With LAK on r²SCAN geometries, we obtain for an O atom (bonded to 3 In; to 2 In and 1 Zn without the defect; 2.19 Å from the defect) at an O vacancy holding two H (charge +2; as one H on metal and a hydroxyl; the missing O was bonded to 3 In; nearest metals In at 2.0 Å, In at 2.1 Å, In at 2.3 Å, Zn at 3.1 Å and In at 3.2 Å) in InGaZnO4 (amorphous) (remark: such values missed their lab check; a learned potential made the glass) an electric quadrupole coupling constant C_Q of the O-17 nucleus of 5.10 MHz.